Computed values

Formula & Symmetry & System & Method & Remark & Result \\
\hline
orthorhombic Mg₃Cu₂Si₂ & Pbcm, no. 57 & elements: metals & r²SCAN & - & formation energy of the most stable exchange antisite pair 0.92 eV \\
tetragonal Ba₄SbAsO & I4mm, no. 107 & - & G0W0 with spin-orbit coupling & - & theoretical Eg 1.4 eV \\
Cu12AuO4(PO4)3 & Cm & - & r²SCAN & - & heat of formation -1.0 eV/atom \\
orthorhombic Li₂HfSe₂S & Immm, no. 71 & - & an optimally tuned hybrid (PBE-based, with a spin-orbit correction) & - & min. direct gap minus Eg (optimally tuned hybrid DFT) 0.49 eV \\
monoclinic Sc₃Ga₅O₁₂(401̄) surface & Cm, no. 8 & - & r²SCAN & - & γ_surf 0.9 J/m^2 \\
orthorhombic BaZn(CN₂)₂ & Pbca, no. 61 & anion: N & r²SCAN & - & reaction energy for hydrolysis to NH₃ -0.71 eV per H₂O \\
tetragonal DyBi₂O₄Cl & P4/mmm, no. 123 & - & the study of doping limits (r2SCAN, against HSE06's band edges) & - & CBM energy minus n-type Fermi-level pinning energy -0.76 eV; Fermi-level limit for hole doping, measured upward from the top of the valence band 0.93 eV \\
hexagonal SrCu₂Al₃ & P6/mmm, no. 191 & - & r2SCAN+rVV10 & - & shear modulus of elasticity 63 GPa; E 152 GPa \\
Sr3Zr2O7 & Ccce & - & HSE & - & theoretical Eg 5.5 eV \\
monoclinic Ba₂₄Cr₇O₄₄(SeO₄) & Cm, no. 8 & - & r²SCAN & - & atomic volume 20 A^3/atom \\
triclinic Lu₂₄Cu₂₃AlO₇₂ & P1̄, no. 2 & - & r2SCAN+U & - & volumetric mass density 8.75 g cm⁻³; decomposition energy (negative if stable) 75 meV/atom \\
hexagonal LaTaSi₃(213̄0) surface & P6₃/mmc, no. 194 & slab: large & r²SCAN & - & sulfur adsorption energy calculated with the r²SCAN functional -1.98 eV \\
rutile titanium dioxide(100) surface & P4₂/mnm, no. 136 & slab: large & the study of adsorption in HSE06 (starting from r2SCAN's structures) & - & OH adsorption energy (HSE06) 2.207 eV \\
monoclinic CuScW₂O₈ & P2/c, no. 13 & - & r²SCAN & - & theoretical Eg 1.0 eV \\
tetragonal KCd₂Ge₂(112) surface & I4/mmm, no. 139 & - & r²SCAN & - & γ_surf 0.6 J/m^2 \\
triclinic MgAg₇Zn₄ & P1̄, no. 2 & - & r²SCAN & - & bulk modulus B 97 GPa \\
cubic MnFeCoNi(111) surface & F4̄3m, no. 216 & - & r²SCAN & - & γ_surf 2.5 J/m^2 \\
PrGaO3 & Pnma & - & HSE & 4f levels left out & theoretical minimum vertical gap between the valence and conduction bands 5.56 eV; theoretical band gap in the presence of spin-orbit coupling 5.52 eV \\
rhombohedral Sr₄RhO₆ & R3̄c, no. 167 & - & HSE & - & theoretical Eg 1.5 eV \\
half-Heusler MgCuBi(110) surface & F4̄3m, no. 216 & - & RPBE & on (110), next to Bi, Cu and Mg & E_ads(dissociated O₂, adjacent fragments, RPBE) -4.60 eV \\
orthorhombic Sr₂NbO₃N & Cmcm, no. 63 & - & r²SCAN & - & volumetric mass density 5.29 g cm⁻³; decomposition energy (negative if stable) -22 meV/atom; atomisation energy per atom 6.02 eV/atom \\
monoclinic Zr₈C₄N₃ & C2/m, no. 12 & - & GGA-PBEsol & - & atomic volume 13 A^3/atom \\
orthorhombic ZrMnFe & Amm2, no. 38 & - & r²SCAN & - & average formation energy E_f for a vacancy set 2.67 eV \\
orthorhombic VAu₅ & Cmmm, no. 65 & - & r²SCAN & - & magnetization M 0.0 μB/atom \\
rhombohedral Ca₄MnF₁₀ & R3̄m, no. 166 & - & r2SCAN+U & - & maximum local moment m_max 4.36 μB; magnetisation μ0M 0.00 T; min(E_non-FM) − EFM -4 meV per magnetic atom \\
Na2BrCl & R-3m & - & HSE & - & theoretical Eg 5.5 eV \\
InGa3Se4 & P63mc & - & DD-r2SCANH with spin-orbit coupling & - & DD-r2SCANH minimum direct gap minus fundamental gap 0.00 eV \\
LuBiO4 & P4/nbm & - & B3LYP & - & heat of formation -2.1 eV/atom \\
rhombohedral Mg₃WO₆ & R3̄, no. 148 & - & r²SCAN & - & heat of formation -2.7 eV/atom \\
CuAl2-type iron distannide & - & double counting: fixed, kelvin: 600 & r2SCAN+DMFT at 600 K with a fixed double counting & - & DMFT magnetic-ion character of the band-edge states (lesser of the two edge values, 0 if there is no gap or a broad band defines it) 0.00 % \\
hexagonal LuFe₄B(0001) surface & P6/mmm, no. 191 & - & r²SCAN & - & γ_surf 2.5 J/m^2 \\
orthorhombic DyHf₄O₂N₄(023) surface & Cmcm, no. 63 & - & r²SCAN & - & γ_surf 1.7 J/m^2 \\